DFT results

Formula  Symmetry  Theory  Remark  Calculated band gap [eV]  observed
Ga2(HPO3)3·4H2O  P21  HSE06  -  7.4  -
BiAuBa₂  Fm3̄m, No. 225  HSE06  -  0.8  -
SrLi₂KH₅  P4/mmm, No. 123  HSE06  -  1.7  -
PbGeO₃  R3̄, No. 148  HSE06  -  3.9  PbGeO3 (phase not stated): optical gap = 3.94 eV (powder, nanostructure, flower-like microstructures of nanorods 100-300 nm wide, optical absorption edge)
CH₁₀AlFN₂O₆P₂  Cmcm, No. 63  HSE06  -  7.3  -
Cm₆TeO₁₂  R3̄, No. 148  HSE06  -  3.1  -
ZrGaInBr₆  P3̄1c, No. 163  HSE06  -  2.2  -
Dy₅C₂Br₉  P2₁/c, No. 14  HSE06  4f levels left out  1.3  -
ordered Hf₀.₈₇₅Zr₀.₁₂₅O₂  I4̄m2, No. 119  GW (G0W0 from r2SCAN)  -  6.7  -
Cs₂H₂SiP₄O₁₄  P1̄, No. 2  r²SCAN  -  6.0  -
CaHI  P4/nmm, No. 129  HSE06  -  4.1  -
Al(NH3)2Br3  C2/m  HSE06  -  4.7  -
RuCuLiF₆  Pc, No. 7  HSE06  -  2.2  -
Sn₂Zn₃PtPd  P6₃/mmc, No. 194  HSE06  -  0.0  -
KNd2CuS4  Cmcm  HSE06  4f levels left out  1.8  -
PuInCdBr₆  P3̄1c, No. 163  r2SCAN+rVV10  -  1.1  -